Simulation summary

According to HSE06 + SOC, the SiGe (Ge content 18.75%)–Ge heterointerface on Ge(001) has an electron barrier from the first layer into the second of 0.628 eV, a hole barrier from the first layer into the second of -0.426 eV, a calculated first layer's gap of 0.513 eV and a calculated second layer's gap of 0.716 eV. According to r2SCAN+rVV10 with HSE06 band edges, I4/mmm Bi2O2Se(112) on I41/a SrWO4(101) has a valence offset (film less substrate) of 2.50 eV and a conduction offset (film less substrate) of -2.50 eV. According to r2SCAN+rVV10 with HSE06 band edges, the cubic YSb(100)/orthorhombic In₄Se₃(010) interface (remark: this method failed a lab check: a barrier's change between two metals on one substrate) has an electron barrier of 0.238 eV and a hole barrier of 0.385 eV. At the r2SCAN+rVV10 level, Mg(0001) on LaScO3(100) (orthorhombic perovskite structure) shows a spacing of 1.65 Å. At the r2SCAN+rVV10 level, a film of cubic Ca(110) on rhombohedral CaGa₂As₂(112̄0), fit 3 shows a shortest distance across of 2.76 Å and an interface dipole of -0.741 eV. At the r2SCAN+rVV10 level, P-43n Ag3PO4(100) on Fm-3m MgO(100) shows a work of separation of 0.920 J/m², a shortest distance across of 2.09 Å and an interface dipole of 0.678 eV. At the r²SCAN level, W2N3 (C2/m) shows a density of 12.54 g/cm³, a cohesive energy of 6.45 eV/atom and a states at Fermi level of 0.022 per eV per atom. At the r²SCAN level, Ni₃Si₅Y₂ (010) (No. 72) (spin-paired calculation) shows a work function of 4.31 eV. At the r2SCAN+rVV10 with HSE06 band edges level, P42/mnm ZnF2(101) on P42/mnm SnO2(101), fit 3 shows a valence offset (film less substrate) of -1.24 eV and a conduction offset (film less substrate) of 2.06 eV. According to r2SCAN+rVV10, a film of rhombohedral ZnCO₃(101̄4) on orthorhombic ThS₂(011) has a work of separation of 0.944 J/m², a shortest distance across of 2.27 Å and an interface dipole of -0.0281 eV. At the r2SCAN+rVV10 with HSE06 band edges level, CaFI on ZrSe2 shows an electron barrier from the lower sheet into the upper of 3.13 eV. According to r2SCAN+rVV10 with HSE06 band edges, the tetragonal Pb₂ZrTiO₆(110) [perovskite (100)]/cubic GeTe(100) interface has a valence offset (film less substrate) of -1.12 eV. According to r2SCAN+rVV10 with HSE06 band edges, the cubic YH₂(111)/tetragonal HfO₂(101) interface (remark: this method failed a lab check: a barrier's change between two metals on one substrate) has an electron barrier of 1.51 eV and a hole barrier of 4.80 eV. At the r²SCAN level, BaCu₂Ge (No. 59) shows a shear modulus of 23 GPa and a Young's modulus of 61 GPa. According to r2SCAN+rVV10, a film of MAX-phase Ti₂AlN(0001) on orthorhombic GeAsSe(001) (remark: this method failed a lab check: work of separation) has a work of separation of 2.50 J/m². At the r2SCAN+rVV10 with HSE06 band edges level, the cubic CaO(100)/orthorhombic BaSiO₃(001) interface shows a valence offset (film less substrate) of 1.93 eV and a conduction offset (film less substrate) of 0.787 eV.